{"compound": "clean (0001) surface of ruthenium", "system": "reaction [C3H4F3S]* + HfCl4 → Cl* + [C3H4F3S]HfCl3 at a full inhibitor layer of CF3C2H4SH (bound by CF3C2H4SH → C3H4SF3* + ½ H2; 5.7 per nm²), less one molecule per cell,, in-plane cell area 1.57 nm², pressure of the gas 10 Pa", "method": "transition-state theory on optB88-vdW//r2SCAN+rVV10", "remark": "not checked against measurements; from a constrained structure, not a true saddle; the products lie above the transition state; the reference layer relaxed to a lower form; the separated products may be too high; the top may be a constrained point on the way into the layer; with estimated vibrations", "log10 of the net rate per site in s⁻¹ at 150 °C, for this reaction in the absence of competing ones": -2.9, "log10 of the net rate per site in s⁻¹ at 250 °C, for this reaction in the absence of competing ones": -2.4, "log10 of the net rate per site in s⁻¹ at 350 °C, for this reaction in the absence of competing ones": -2.1}
{"compound": "Si(100)-(2×1) surface with one OH and one H per dimer and all OH groups aligned on one side of the row", "system": "reaction O-H* + MoCl5 → O-MoCl4* + HCl at a full inhibitor layer of (dimethylamino)trimethylsilane (bound by SiMe3(NMe2) + H* → SiC3H9* + C2H7N; 3.4 per nm²), less one molecule per cell,, in-plane cell area 1.18 nm²", "method": "rev-vdW-DF2//r2SCAN+rVV10", "remark": "not checked against measurements; an electron may have moved between the precursor and the surface; its electronic state is in doubt", "ΔE‡ (from the adsorbed state) [eV]": 1.42}
{"compound": "OH-covered m-HfO₂(1̄11) (terminal hydroxyls: 2.3 nm⁻², bridging hydroxyls: 2.3 nm⁻²)", "system": "HfCl4 adsorbed on a full inhibitor layer of butanethiol (bound by BuSH + OH* → C4H9S* + H2O; 3.8 per nm²), less one molecule per cell,, in-plane cell area 1.31 nm²", "method": "transition-state theory on optB88-vdW//r2SCAN+rVV10", "remark": "not checked against measurements; with estimated vibrations", "Arrhenius activation energy of molecular desorption at 250 °C [eV]": 1.76, "log10 of the molecular desorption rate constant in s⁻¹ at 150 °C": -2.6, "log10 of the molecular desorption rate constant in s⁻¹ at 250 °C": 1.4, "log10 of the molecular desorption rate constant in s⁻¹ at 350 °C": 4.2}
{"compound": "clean (100) surface of copper", "system": "MoCl5 adsorbed on a full inhibitor layer of aniline (bound by aniline → C6H6N* + ½ H2; 3.9 per nm²), in-plane cell area 1.01 nm²", "method": "transition-state theory on r2SCAN+rVV10", "remark": "not checked against measurements; it binds more strongly between the inhibitors; rates may be too high at low temperature; the adsorbed precursor is ionized, so this holds only at about one per cell; with estimated vibrations", "Arrhenius activation energy of molecular desorption at 400 °C [eV]": 1.13, "log10(ν_des / s⁻¹) for desorption of the intact molecule at 400 °C": 16.8, "log10 of the molecular desorption rate constant in s⁻¹ at 250 °C": 5.9, "log10 of the molecular desorption rate constant in s⁻¹ at 400 °C": 8.4, "log10 of the molecular desorption rate constant in s⁻¹ at 550 °C": 9.9}
{"compound": "a-Ta₂O₅ (4.7 OH/nm²) bearing O-Ru(EtCp)* formed by O-H* + Ru(EtCp)(dmpd) → O-Ru(EtCp)* + Hdmpd", "system": "reaction Ru(EtCp)* + H2 → RuH(EtCp)* + H* (with that H on an atom that held the fragment), in-plane cell area 1.27 nm², pressure of the gas 10 Pa", "method": "transition-state theory on HSE06-D3(BJ)//r2SCAN+rVV10", "remark": "not checked against measurements; one patch of a glass that a learned potential made; the precursor's own reaction is doubtful; the slab has a lower form", "log10 of the reverse rate constant in s⁻¹ at 250 °C": 8.5}
{"compound": "bare W(110)", "system": "reaction C4H9S* + H2O → BuSH + OH* at a full inhibitor layer of butanethiol (bound by BuSH → C4H9S* + ½ H2; 6.1 per nm²), 1.48 nm² cell", "method": "r2SCAN+rVV10", "remark": "this method missed its lab check on layers' densities and losses", "ΔE‡ relative to the separated reactants [eV]": 0.44, "ΔE_rxn (separated reactants → adsorbed products) [eV]": 0.26, "E(separated products) − E(separated reactants) [eV]": 1.45, "ΔE_des (gaseous product) [eV]": 1.19}
{"compound": "bare TiN(100) slab", "system": "bis(1-dimethylamino-2-propoxo)copper adsorbed, in-plane cell area 1.78 nm²", "method": "r2SCAN+rVV10", "remark": "the adsorbed molecule has a nearly broken bond", "shortest O–Ti distance between the molecule and the surface (O in the molecule, Ti in the surface) [angstrom]": 1.96, "shortest Cu–N distance between the molecule and the surface (Cu in the molecule, N in the surface) [angstrom]": 1.90, "shortest N–Ti distance between the molecule and the surface (N in the molecule, Ti in the surface) [angstrom]": 2.45, "largest relative Cu–N bond length change (elongation) in the adsorbed molecule [%]": 134, "adsorbate net charge from Bader analysis [e]": -0.70}
{"compound": "Si-OH/Ge-H-terminated Si₀.₅Ge₀.₅(100), every dimer having OH on its Si and H on its Ge, on alternate sides of the row", "system": "reaction O-H* + MoO2Cl2 → O-MoO2Cl* + HCl, in-plane cell area 1.22 nm², pressure of the gas 10 Pa", "method": "transition-state theory on rev-vdW-DF2//r2SCAN+rVV10", "remark": "this method missed its lab check on sticking probabilities; a lower, reacted state exists; one random arrangement of the alloy", "log10 of the net rate per site in s⁻¹ at 150 °C, for this reaction in the absence of competing ones": 1.9, "log10 of the net rate per site in s⁻¹ at 250 °C, for this reaction in the absence of competing ones": 1.3, "log10 of the net rate per site in s⁻¹ at 350 °C, for this reaction in the absence of competing ones": 0.9, "log10 of the net rate per site in s⁻¹ at 450 °C, for this reaction in the absence of competing ones": 0.7}
{"compound": "(0001) face of beta-Si₃N₄ carrying 6.0 silicon-hydrogen bonds and 6.0 NH groups per square nanometre", "system": "reaction Si-H* + MoCl5 → Si-Cl* + MoHCl4, in-plane cell area 1.50 nm², pressure of the gas 10 Pa", "method": "transition-state theory on optB88-vdW//r2SCAN+rVV10", "remark": "r2SCAN+rVV10 missed its lab check on sticking probabilities; includes a rearrangement of the surface; the adsorbed molecule has a nearly broken bond; with estimated vibrations", "log10 of the net rate per site in s⁻¹ at 150 °C, for this reaction in the absence of competing ones": -5.7, "log10 of the net rate per site in s⁻¹ at 250 °C, for this reaction in the absence of competing ones": -4.9, "log10 of the net rate per site in s⁻¹ at 350 °C, for this reaction in the absence of competing ones": -4.4, "log10 of the net rate per site in s⁻¹ at 450 °C, for this reaction in the absence of competing ones": -4.0}
{"compound": "bare noncrystalline Al₂O₃", "system": "reaction [C6H6N]* + HfCl4 → Cl* + [C6H6N]HfCl3 at a full inhibitor layer of aniline (bound by aniline → C6H6N* + H*; 2.7 per nm²), less one molecule per cell,, in-plane cell area 1.11 nm²", "method": "ωB97M-V//r2SCAN+rVV10", "remark": "not checked against measurements; one patch of a glass that a learned potential made", "E(separated products) − E(separated reactants) [eV]": 0.37}
{"compound": "amorphous SiO₂ with 4.1 OH per 100 Å² of surface", "system": "reaction O-H* + MoO2Cl2 → O-MoO2Cl* + HCl at a full inhibitor layer of (dimethylamino)dimethyl(octyl)silane (bound by SiMe2(nOct)(NMe2) + H* → SiC10H23* + C2H7N; 2.8 per nm²), in-plane cell area 1.45 nm², pressure of the gas 10 Pa", "method": "transition-state theory on rev-vdW-DF2//r2SCAN+rVV10", "remark": "not checked against measurements; an unconfirmed saddle; one patch of a glass that a learned potential made; the slab has a lower form; with estimated vibrations", "Arrhenius activation energy of the surface reaction starting from the adsorbed state at 400 °C [eV]": 2.33, "base-10 logarithm of the unimolecular rate constant from the adsorbed state in s⁻¹ at 400 °C": -5.1, "log10 of the reverse rate constant in s⁻¹ at 400 °C": 9.3, "log10 of the probability of reaction per gas-surface collision at 400 °C": -18.2}
{"compound": "wz-CoO(0001) with 5.7 bridging OH nm⁻², as a model of the native oxide on cobalt", "system": "reaction O-H* + HfCl4 → O-HfCl3* + HCl at a full inhibitor layer of 3-hexyne (bound by hexyne + H* → C6H11*; 2.8 per nm²), less one molecule per cell,, in-plane cell area 1.40 nm², pressure of the gas 10 Pa", "method": "transition-state theory on optB88-vdW//r2SCAN+rVV10", "remark": "not checked against measurements; from a constrained structure, not a true saddle; the products lie above the transition state; this method nearly closes the oxide's gap; with estimated vibrations", "Arrhenius activation energy of the surface reaction starting from the adsorbed state at 250 °C [eV]": 1.01, "base-10 logarithm of the unimolecular rate constant from the adsorbed state in s⁻¹ at 250 °C": 3.4, "log10 of the probability of reaction per gas-surface collision at 250 °C": 0.0}